When IrCo₃Cr₄C₂ (space group Cm, no. 8) is calculated with SevenNet-l3i5 (machine-learned potential), the bulk modulus B0 is 227 GPa.
When ZnAg₃Cu₃Ni (space group Amm2, no. 38) is calculated with MACE-MPA-0 (machine-learned potential), the bulk modulus B0 is 104 GPa.